First-principles data

Ba2PdPt (space group P21/m)
functional: r2SCAN
computed band gap: 0.0 eV